Computed values

Formula, Symmetry, Case, Method, Result
tetragonal Li3NbO4, I4/mmm, under an applied pressure of 6 GPa, DFT-HSE06, computed band gap 2.63 eV
cubic MnAu2Ga, Fm-3m, uniaxial strain ε = -1.2% along [110], DFT-PBEsol, density of states within about 0.2 eV of the Fermi level 0.402 states/eV per atom; mean Fermi velocity 7.829 10⁵ m/s; spin polarisation near the Fermi level -18.67 %; largest spin moment on one atom 3.838 μB